With DFT (PBEsol), we obtain for rhombohedral alumina [R-3] (uniaxially strained by +2% along [0001]) (remark: doubtful) a harmonic mean of the directional hole effective masses of 2.071 m0. Calculations on rhombohedral In₂Ga₃P₅ [R3m] with GFN1-xTB (tight binding) yield a volume of 24 Å^3/atom.